| Compound | Space group | Method | Computed bandgap energy [eV] |
|---|---|---|---|
| K<sub>3</sub>BiF<sub>7</sub> | Cm, no. 8 | HSE06 | 1.4 |